Calculated properties

| compound | symmetry | case | theory | remark | result |
|---|---|---|---|---|---|
| MgBeSn2As4 | I-4 | n-type carriers | r2SCAN+SOC | The undoped crystal's own electrons and holes change the coefficient by 10 μV/K or more up to 10¹⁸ per cm³ at 900 K, and the second set's often at heavier doping and lower temperature too. Those values hang on the gap, and on giving electrons and holes the same relaxation time. r2SCAN usually makes a gap too narrow. HSE06 gives these bands a gap of 1.20 eV | Seebeck coefficient (1e+18 cm⁻³ doping, 900 K) -507 uV/K; Seebeck coefficient (1e+19 cm⁻³ doping, 900 K) -364 uV/K; Seebeck coefficient (1e+20 cm⁻³ doping, 900 K) -193 uV/K; Seebeck coefficient (1e+21 cm⁻³ doping, 900 K) -103 uV/K |
| ThNBr | P4/nmm | at 600 K | r2SCAN+rVV10 | - | lattice contribution to the thermal conductivity 3.9 W/(m·K); k_L (no isotope scattering) 3.9 W/(m·K); lattice thermal conductivity at a grain size of 100 nm 3.4 W/(m·K); lattice component of thermal diffusivity 2.1 mm²/s; C_V/V 1.88 MJ/(m³ K); heat-capacity-weighted phonon–phonon linewidth in per cent of frequency 2.2 |